DFT results

## fluorinated monoclinic HfO2(-111) surface with 18.3 F atoms per nm², one impact of a neutral 25 eV Ar atom, incident along the normal, on a line that passes 1.88 Å from F 1.8 Å above the top and 1.18 Å from F 1.2 Å above the top, slab at 0 K, at the moment of the greatest force on the projectile
r2SCAN results
remark: not checked against measurements; one trajectory, not a mean
potential energy (relative to the slab at rest and the projectile far away): 7.61 eV

## Ge(100)-(2×1) surface with all dimers doubly occupied by Cl (one per dimer atom), one impact of a neutral 25 eV Ar atom, 0° incidence, targeted 0.1 Å from the highest atom, which is Cl, passing 0.10 Å from Cl 2.0 Å over the top and 0.69 Å from Ge level with the top, 0 K slab, when the force on the projectile peaks
PBEsol on r2SCAN geometries results
remark: not checked against measurements; one trajectory, not a mean
potential energy (relative to the slab at rest and the projectile far away): 13.34 eV

## reconstructed a-Al2O3 surface with F, one impact of a neutral 5 eV H atom, normal incidence at 0 K, aimed 0.1 Å off the highest Al, the path missing an F 1.3 Å above the top by 0.84 Å and a top-level Al by 0.10 Å, when the force on the projectile is largest
PBEsol on r2SCAN geometries results
remark: not checked against measurements; one trajectory, not a mean; a learned potential made the glass
potential energy (relative to the slab at rest and the projectile far away): 2.21 eV

## amorphous SiO2 with 4.1 Si-CH3 per nm², one impact of a neutral 35 eV Ar atom, incident along the normal, aimed at a point 0.1 Å from the middle of the widest gap between the top atoms, on a line that passes 1.83 Å from O 1.7 Å below the top and 1.53 Å from O 2.5 Å below the top, slab at 0 K, at the moment of the greatest force on the projectile
r2SCAN+rVV10 on r2SCAN geometries results
remark: not checked against measurements; one trajectory, not a mean; a learned potential made the glass
potential energy (relative to the slab at rest and the projectile far away): 15.31 eV

## a-Si3N4 with F and NH (rearranged structure), one impact of a neutral 25 eV H atom, 0° incidence, line of flight 1.77 Å from H located 0.7 Å above the top and 1.30 Å from N located at the top, surface temperature 0 K, at the frame of greatest force on the projectile
r2SCAN+rVV10 on r2SCAN geometries results
remark: not checked against measurements; one trajectory, not a mean; a learned potential made the glass
potential energy (relative to the slab at rest and the projectile far away): 15.56 eV

## adsorbate-free W(100), one impact of a neutral 25 eV He atom, at normal incidence, lateral offsets 0.55 Å from W at the top and 1.49 Å from W 1.5 Å down from the top, surface at 0 K, at F_max on the projectile
PBEsol on r2SCAN geometries results
remark: not checked against measurements; one trajectory, not a mean
potential energy (relative to the slab at rest and the projectile far away): 18.07 eV

## Cl-terminated Si(111) (one Cl per surface Si atom), one impact of a neutral 25 eV Ar atom, normal incidence at 0 K, aimed 0.1 Å off the highest Si, the path missing an Cl 2.1 Å above the top by 0.10 Å and a top-level Si by 0.10 Å, when the force on the projectile is largest
RPBE on r2SCAN geometries results
remark: not checked against measurements; one trajectory, not a mean
potential energy (relative to the slab at rest and the projectile far away): 13.70 eV

## bare MgO(100), one impact of a neutral 35 eV Ar atom, incident along the normal, aimed at a point 0.1 Å from the middle of the widest gap between the top atoms, on a line that passes 1.40 Å from O at the top and 1.45 Å from Mg at the top, slab at 0 K, at the moment of the greatest force on the projectile
r2SCAN results
remark: not checked against measurements; one trajectory, not a mean
potential energy (relative to the slab at rest and the projectile far away): 14.91 eV

## monolayer of WSe2, one impact of a neutral 25 eV Ar atom, incident along the normal, aimed at a point 0.1 Å from the middle of the widest gap between the top atoms, on a line that passes 1.81 Å from Se at the top and 1.94 Å from Se at the top, slab at 0 K, at the moment of the greatest force on the projectile
r2SCAN results
remark: not checked against measurements; one trajectory, not a mean
potential energy (relative to the slab at rest and the projectile far away): 12.12 eV

## unsupported monolayer h-BN, one impact of a neutral 25 eV F atom, incident along the normal, aimed at a point 0.1 Å from the highest B atom, on a line that passes 0.10 Å from B at the top and 1.38 Å from N at the top, slab at 0 K, at the moment of the greatest force on the projectile
RPBE on r2SCAN geometries results
remark: not checked against measurements; one trajectory, not a mean
potential energy (relative to the slab at rest and the projectile far away): 14.57 eV

## monolayer graphene in vacuum, one impact of a neutral 5 eV Cl atom, incidence along the surface normal, lateral distance 1.10 Å to one C at the top and 1.11 Å to another C at the top, slab temperature 0 K, at peak projectile force
r2SCAN results
remark: not checked against measurements; one trajectory, not a mean
potential energy (relative to the slab at rest and the projectile far away): 3.12 eV

## bare TiN(100), one impact of a neutral 25 eV Cl atom, incident along the normal, on a line that passes 1.08 Å from N at the top and 1.12 Å from Ti 0.2 Å below the top, slab at 0 K, at the moment of the greatest force on the projectile
PBEsol on r2SCAN geometries results
remark: not checked against measurements; one trajectory, not a mean
potential energy (relative to the slab at rest and the projectile far away): 10.16 eV

## adsorbate-free Cu(111), one impact of a neutral 25 eV O atom, incidence along the surface normal, lateral distance 0.71 Å to one Cu at the top and 1.90 Å to another Cu at the top, slab temperature 0 K, at peak projectile force
r2SCAN+rVV10 on r2SCAN geometries results
remark: not checked against measurements; one trajectory, not a mean
potential energy (relative to the slab at rest and the projectile far away): 10.19 eV

## adsorbate-free Mo(110), one impact of a neutral 50 eV Ar atom, snapshot at maximum force on the projectile, 75° off normal, 0 K slab, initial line of flight 1.83 and 1.43 Å from two outermost-layer Mo atoms
PBEsol on r2SCAN geometries results
remark: not checked against measurements; one trajectory, not a mean
potential energy (relative to the slab at rest and the projectile far away): 3.17 eV

## single WS2 sheet, one impact of a neutral 15 eV Ar atom, incident along the normal, aimed at a point 0.1 Å from the highest W atom, on a line that passes 1.77 Å from S at the top and 1.80 Å from S at the top, slab at 0 K, at the moment of the greatest force on the projectile
r2SCAN+rVV10 on r2SCAN geometries results
remark: not checked against measurements; one trajectory, not a mean
potential energy (relative to the slab at rest and the projectile far away): 9.17 eV

## single MoS2 sheet, one impact of a neutral 25 eV Ne atom, incident along the normal, aimed at a point 0.1 Å from the highest Mo atom, on a line that passes 1.77 Å from S at the top and 1.80 Å from S at the top, slab at 0 K, at the moment of the greatest force on the projectile
RPBE on r2SCAN geometries results
remark: not checked against measurements; one trajectory, not a mean
potential energy (relative to the slab at rest and the projectile far away): 19.49 eV